G0W0@ωB97X-D3(BJ)//ωB97X-D3(BJ) gives gaseous InEt2Cl (name: chlorodiethylindium) (remark: not checked against measurements) a binding energy of occupied level 14 (counted from the highest, with levels of like energy grouped) of 24.7 eV.
transition-state theory on RPBE with PBEsol's prefactor predicts that a single Bi atom adsorbed on Pd(100) (remark: the same calculation in r2SCAN+rVV10 missed its lab check on barriers; the program warned about an electronic state; the slab's magnetism may be an artefact) has a rate per path of hopping in the easiest direction (25 °C) of 0.00056 s⁻¹, a rate per path of hopping in the easiest direction (100 °C) of 0.76 s⁻¹, a rate per path of hopping in the easiest direction (250 °C) of 2800 s⁻¹ and a rate per path of hopping in the easiest direction (400 °C) of 260000 s⁻¹.
r²SCAN+rVV10//rev-vdW-DF2 predicts that the reaction Ti(CH3)Cl3* + H* → Ti(CH3)Cl2* + HCl* on Al-terminated Al3Ti(110) (remark: the same calculation in rev-vdW-DF2 missed its lab check; may include the slab's own magnetism; DFT didn't follow the whole path) has an activation barrier from the separately adsorbed reactants of 1.90 eV.
r²SCAN on r²SCAN+rVV10 geometries gives a Si atom (in SiH3; bonded to 3 H, and to 3 Ti of the surface) of the adsorbed product of the step SiH4 → SiH3* + H* on clean Ti(0001) (surface coverage 0.84 nm⁻²) (remark: the product may have lower forms) a Bader charge of Si (ground state) of 0.96 e, a Bader charge of Si (with the core hole, counting its charge) of 0.12 e and an adsorbate's gain of Bader electrons with the core hole (which overstates the charge transfer) of 0.92.
HSE06 gives W_Si in 3C-SiC (3C polytype, charge +1, spin 1/2, about D2d symmetry, nucleus: W with 4 C at 1.99 Å, part of the defect and with the most spin) a net spin on the atom (in its Voronoi cell) of 0.709 electrons, a net s spin on the atom (in its PAW sphere) of 0.058 electrons, a net d spin on the atom (in its PAW sphere) of 0.662 electrons and a net f spin on the atom (in its PAW sphere) of -0.001 electrons.
ωB97X-D3(BJ) predicts that the vapor-phase conversion of WBr5 to W(N(CH3)2)Br4 by protonolysis with HN(CH3)2 (byproduct HBr) has a W-N distance (new bond in the first product) of 1.85 Å, a W-N Mayer bond order (new bond in the first product) of 1.39, a Hirshfeld charge on the W in the first product of 0.45 e, a H-Br distance (new bond in the second product) of 1.42 Å and a H-Br Mayer bond order (new bond in the second product) of 0.99.
transition-state theory on RPBE//r²SCAN+rVV10 predicts that the reaction Ti(NMe2)3* → Ti(NMe2)2* + NMe2* (further dissociation; following Ti(NMe2)4 → Ti(NMe2)3* + NMe2*; the grafted Ti is bonded to three N of the surface) on bare β-Si3N4(0001) (1.50 nm² supercell) (remark: not checked against measurements; the saddle may be that of another motion) has a log10 of the rate constant of crossing the barrier in s⁻¹ (from the start of the path, 100 °C) of 4.6, a log10 of the rate constant of crossing the barrier in s⁻¹ (from the start of the path, 200 °C) of 6.4, a log10 of the rate constant of crossing the barrier in s⁻¹ (from the start of the path, 300 °C) of 7.5 and a log10 of the rate constant of crossing the barrier in s⁻¹ (from the start of the path, 400 °C) of 8.4.
RPBE//rev-vdW-DF2 predicts that the deposition of MoSi2(s) from Mo(PF3)6(g) and 2 SiH3CH3(g), releasing 6 PF3(g), 2 H2(g) and 2 CH4(g) (remark: this method missed its lab check, putting depositions too far uphill) has a reaction free energy with each gas at 1 bar (200 °C) of -5.45 eV, a reaction free energy with each gas at 1 bar (300 °C) of -6.46 eV and a reaction free energy with each gas at 1 bar (400 °C) of -7.45 eV.
r²SCAN on r²SCAN+rVV10 geometries predicts that a C atom (in C9H17N2O3Ti; bonded to H, 2 C and Ti) of the adsorbed product of the step O-Ti(C5H5)(NMe2)2* + O3 → O-Ti(NMe2)2(C5H5O3)* (earlier: TiCp(NMe2)3 binds at O-H and loses NMe2 as HNMe2) on α-cristobalite SiO2(101) with 4.9 single silanols per nm² (coverage 0.61 per nm²) (remark: the product may have lower forms) has a Bader charge of C (ground state) of -0.33 e, a Bader charge of C (with the core hole, counting its charge) of -1.18 e and an adsorbate's gain of Bader electrons with the core hole (which overstates the charge transfer) of 0.11.
rev-vdW-DF2 gives the band of the Ga-O stretch of OH bonded to Ga (one mode per cell) at the reacting site before the step O-SiH3* + H2O → O-SiH2(OH)* + H2 (earlier: SiH3(NiPr2) binds at O-H and loses NiPr2 as HNiPr2) on amorphous InGaZnO4 with 6.9 OH/nm² (cell area 1.2 nm²) (remark: such values missed their lab check in r2SCAN+rVV10; one small patch, and a learned potential made the glass) a harmonic wavenumber of 587 cm-1.
r²SCAN on HSE06 geometries gives a nearest-neighbor N_O–Mg_Hf pair in ferroelectric orthorhombic HfO2 (charge +2, spin 1/2, on the O site with 3 Hf at a mean 2.10 Å, about C1 symmetry, nucleus: N with 2 O at 1.34 to 1.36 Å, 1 Mg at 2.29 Å and 1 Hf at 2.31 Å, part of the defect and with the most spin) (remark: the electron may be partly the host's own; in a test radical the isotropic part was over 25% off the all-electron value) an isotropic ¹⁴N hyperfine coupling a of 49.0 MHz and an axial ¹⁴N hyperfine coupling b (A∥ = a + 2b) of 36.5 MHz.
PBEsol gives S-for-Ti substitutional defect at the coincidence heterointerface between C54 TiSi2(001) and N-terminated TiN(111) (one solute atom per 1.38 nm², matched at 7:19 surface cells, rotated by 4.2°, TiN strained by -3.1% and -3.6%, with a the shortest axis and c the longest) (remark: the same calculation in r2SCAN missed its lab check; an idealized interface, with no sites tried inside the TiN; may depend strongly on the coverage; the conductor would break within itself first; the fracture surfaces are metastable) a Rice-Wang change in the work of separation per solute atom (negative if embrittling) (solute on the TiSi2 fracture surface) of -3.71 eV.
PBEsol predicts that interfacial O in the Ru(0001)/β-Si3N4(0001) coincidence-lattice supercell (areal solute density 1/1.58 nm⁻², commensurate 25:3 surface cells, θ = 30°, ε(Si3N4) = 2.6%, 2.6%) (remark: the same calculation in r2SCAN missed its lab check; an idealized interface, with no sites tried inside the Si3N4; the fracture surfaces are metastable; includes a transfer of charge that parted faces wouldn't have) has a Rice-Wang change in the work of separation per solute atom (negative if embrittling) (solute on the Si3N4 fracture surface) of 0.94 eV.
transition-state theory with Eckart tunneling on ωB97M-V//ωB97X-D3(BJ) predicts that the gas-phase silylation Ni(Me-amd)2 + SiH4 → Ni(Me-amd)(SiH3) + HMe-amd (HMe-amd: N,N'-dimethylacetamidine, Me-amd: N,N'-dimethylacetamidinate) (remark: not checked against measurements; needs a change of spin, so may be far slower) has a log10 of the rate constant in cm³ molecule⁻¹ s⁻¹ (100 °C, triplet path, high-pressure limit) of -24.9, a log10 of the rate constant in cm³ molecule⁻¹ s⁻¹ (200 °C, triplet path, high-pressure limit) of -22.1, a log10 of the rate constant in cm³ molecule⁻¹ s⁻¹ (300 °C, triplet path, high-pressure limit) of -20.2 and a log10 of the rate constant in cm³ molecule⁻¹ s⁻¹ (400 °C, triplet path, high-pressure limit) of -18.9.
HSE06 predicts that Pt on Ga's site in CuAu-I ordered InGaAs2 (P-4m2) (an ordered alloy, in its lowest form at each charge) (remark: not checked against measurements) has a change in formation energy at a hydrostatic volume change of -1.5% (charge 0) of -20 meV, a change in formation energy at a hydrostatic volume change of +1.5% (charge 0) of 19 meV, a change in formation energy at -2% biaxial strain in the (001) plane (charge 0) of 171 meV, a change in formation energy at +2% biaxial strain in the (001) plane (charge 0) of -155 meV, a change in formation energy at -1% strain under uniaxial stress along [100] of the tetragonal cell in the most favourable orientation (charge 0) of 6 meV and a change in formation energy at +1% strain under uniaxial stress along [100] of the tetragonal cell in the most favourable orientation (charge 0) of -71 meV.
PBEsol ΔSCF on r²SCAN+rVV10 geometries predicts that an F atom (in FS; bonded to S) of reacted SF4 (split into FS (on Co and Si) and 3 × F (on Si)) on clean CoSi2(111) surface with Si–Co–Si trilayer termination (surface coverage 0.91 nm⁻²) (remark: not checked against measurements; other products may be lower) has a core-level F 1s binding-energy shift (relative to F bonded to S in gaseous SF4, a mean over 4 such atoms, after adding the adsorbate-free surface's work function) of -4.29 eV.
r²SCAN gives Ru at the Σ3 (110) twist grain boundary in bcc Mo (substituting for Mo, 4.75 solute atoms per nm²) a shortest Ru-Mo distance of 2.65 Å, a shortest Ru-Ru distance of 2.73 Å, a Bader charge of the Ru solute of -0.67 e and an expansion normal to the boundary, relative to the clean one of -0.10 Å.
HSE06 gives interstitial C near the interface of SiO2 on 4H-SiC(1-100) (5.1 Å into the amorphous SiO2 from interface 2, bonded to 1 O + 1 Si at charge +2, bonded to 1 O + 2 Si at charge -2) (remark: one site in one model; a metastable level; includes a wider rearrangement of the stack; the defect moves or rebonds away from this site; not converged with the cell's size; this method missed its lab check; includes rebonding) a vertical level above valence band of 4H-SiC (charge +2 to +1) of 3.00 eV, a relaxation energy after the vertical transition (charge +2 to +1) of 1.84 eV and a mass-weighted displacement ΔQ between the charge states (+2/+1) of 12.4 amu^½ Å.
r²SCAN+rVV10//rev-vdW-DF2 predicts that the reaction cyclo[CCCCHCH]* → CCHCHCC* on Al-terminated D023-ZrAl3(110) (remark: the same calculation in rev-vdW-DF2 missed its lab check) has an activation barrier from the adsorbed reactant of 0.97 eV.
DD-r²SCAN predicts that C on Al's site next to a vacancy of O in alpha-Al2O3 (R-3c) (net spin 1 μB at charge 0 and 2 μB at charge -1) (remark: it has rearranged away from the named sites; one charge is never the lowest (negative U); the same atoms are lower as another defect; such values missed their lab check) has a vertical emission energy if radiative (electron capture at charge 0) of 0.71 eV, a vertical photoionization energy (electron release from charge -1) of 6.97 eV, a vertical emission energy if radiative (hole capture at charge -1) of 3.18 eV and a vertical photoionization energy (hole release from charge 0) of 9.44 eV.
ωB97M(2) with measured sublimation enthalpies and rev-vdW-DF2's formation energy of the solid predicts that the reaction Ti(N(CH3)2)2Cl2(g) + 6 SiHCl3(g) → TiSi2(s) + 3 SiCl4(g) + 2 CH3NCH2(g) + SiCl2(g) + H2(g) + 6 HCl(g) (remark: the same calculation in ωB97M-V missed its lab check) has a reaction enthalpy at 298 K of 8.31 eV.
PBE0-D3(BJ) on r²SCAN+rVV10 geometries gives the reaction Hf-O + CH3OH → Hf-OCH3 + H-O of one molecule with one Hf-O bond in HfSiO4 with an amorphous structure (one typical site: 2.19 Å bond, attacked Hf with 7 O neighbors, leaving O with 1 Si and 2 Hf neighbors, angles to the bond 87° and 136°) (remark: a learned potential made the glass; the attacked bond doesn't fully break) a theoretical gap of the cell at Γ (at the transition state) of 6.81 eV and a theoretical gap of the cell at Γ (in the product) of 6.59 eV.
r²SCAN on HSE06 geometries gives Pd_Ti in rutile (TiO2) (charge +1, spin 1/2, about C1 symmetry, nucleus: Ti with 6 O at 1.82 to 2.19 Å, 2.19 Å from the atom with the most spin) (remark: not checked against measurements; a lower, rearranged state exists) a quadrupole coupling eQVzz/h of ⁴⁷Ti of -17.4 MHz.
RPBE gives Mn at the Σ7 (0001) twist grain boundary in hcp Ru (0.75 solute atoms per nm²) (remark: the same calculation in r2SCAN missed its lab check) a segregation energy from its most stable site in bulk Ru (negative if bound) (most stable site) of -0.20 eV.
PBEsol gives cobalt substituted for silicon at the (112)[1-10] symmetrical tilt grain boundary in C11b-structured WSi2 (solute concentration at the boundary of 1 atom/0.82 nm²) (remark: not checked against measurements) a Rice-Wang change in the work of separation per solute atom (negative if embrittling) (solute at its most stable site on either fracture surface) of 0.69 eV.
HSE06 ΔSCF on r²SCAN geometries gives an O atom (neighbours Ga at 1.86 Å (which has 4 O), Ga at 1.94 Å (5 O), In at 2.23 Å (3 O); 2.61 Å from the defect) at an O vacancy with one H 2.6 Å away (charge -1; as H on metal; the missing O was bonded to 3 In; the metals nearest to the vacant site are In at 1.6 Å, In at 2.2 Å, In at 2.5 Å, In at 2.8 Å and Ga at 3.0 Å) in amorphous In-Ga oxide (In:Ga = 3:1) (remark: not checked against measurements; a learned potential made the glass; it may ionize in a larger cell; metals trap two of the electrons, and in HSE06 such forms are almost never as stable as charge +1; without the cell's charged background, about 0.2 eV higher per unit of positive charge) a core-level O 1s binding-energy shift (relative to its element's mean in the defect-free film) of 0.15 eV.
harmonic transition-state theory on RPBE//rev-vdW-DF2 predicts that MoI4* + SiCl3* → MoI3* + SiCl3I* on Mo5Si3(110) (Si termination) (remark: only an estimate, as no saddle converged) has a log10 of the forward rate constant in s⁻¹ (200 °C, per site at unit coverages) of -13.1, a log10 of the forward rate constant in s⁻¹ (300 °C, per site at unit coverages) of -8.2, a log10 of the forward rate constant in s⁻¹ (400 °C, per site at unit coverages) of -4.8 and a log10 of the backward rate constant in s⁻¹ (300 °C, per site at unit coverages) of -14.1.
PBE0-D3(BJ)/SMD//B3LYP-D4 with 12 explicit outer waters gives the aqueous equilibrium [TeF2(OH)2(H2O)] + HF ⇌ [TeF3(OH)(H2O)] + H2O (remark: not checked against measurements, and ωB97M-V/SMD's mean absolute error on binding constants is 2.5 log units) a log10 of the equilibrium constant at 25 °C of -1.1.
DD-PBE0 on HSE06 geometries gives S on Si's site next to Zn on Si's site in diamond cubic Si (Fd-3m) (charge +1, spin 1/2, about Cs symmetry) (remark: probably depends on the cell's size) a net spin on all the S atoms of 0.01 electrons, a net spin on all the Si atoms of 0.90 electrons and a net spin on all the Zn atoms of 0.10 electrons.
r²SCAN+rVV10 gives HfS2 (P-3m1) (1T polytype, in shear on (0001) along [-1100], other stresses relaxed) (remark: the indices depend on the axes' setting, which may be turned 180° about c from the usual one; on a k-mesh that may miss the band edges) a theoretical band gap (at 14% shear strain) of 1.33 eV and a theoretical band gap (at 17.5% shear strain) of 1.34 eV.
RPBE ΔSCF on r²SCAN+rVV10 geometries gives a C atom (bonded to H, 2 C and Ru; one of 5 alike) of intact adsorbed RuCpEt(CO)2 on bare Cu(111) (coverage 1.14 per nm²) (remark: not checked against measurements; a charge-transfer final state, so the main line may lie higher) a core-level C 1s binding-energy shift (relative to C bonded to H, 2 C and Ru in gaseous RuCpEt(CO)2, after adding the adsorbate-free surface's work function) of -0.80 eV.
TASK gives interstitial O near the interfaces of the HfO2/SiO2 stack on Si(110) (within the amorphous SiO2 layer, 0.7 Å from its boundary with the upper (110) face of Si (interface 1), q = 0: bound to 2 Si, q = -2: bound to 2 Si) (remark: one site in one model; one charge is only metastable; its rebonding leaves an atom further out short of a bond; the defect moves or rebonds away from this site; its depth differs with its charge; the same calculation in HSE06 missed its lab check) a transition level above valence band of Si (0/-1) of 4.07 eV and a transition level above valence band of Si (0/-2) of 2.53 eV.